Simulation summary

With r2SCAN, we obtain for Ag₆GaMg₅ in Immm, no. 71 a plasma energy of 7.08 eV, an rms electron group velocity at EF of 11.8 ×10⁵ m/s, an electrical resistivity times electron MFP of 12.0 ×10⁻¹⁶ Ω m², a lowest free-carrier plasma energy of 6.80 eV, a maximum Drude plasma frequency of 7.30 eV and a product of resistivity and electron mean free path along the most favourable axis of 11.2 ×10⁻¹⁶ Ω m². With r2SCAN+rVV10, we obtain for BaCCr in P4/nmm, no. 129 a plasma energy of 1.70 eV, an rms electron group velocity at EF of 2.37 ×10⁵ m/s, an electrical resistivity times electron MFP of 46.1 ×10⁻¹⁶ Ω m², a lowest free-carrier plasma energy of 0.70 eV, a maximum Drude plasma frequency of 2.03 eV and a product of resistivity and electron mean free path along the most favourable axis of 33.6 ×10⁻¹⁶ Ω m².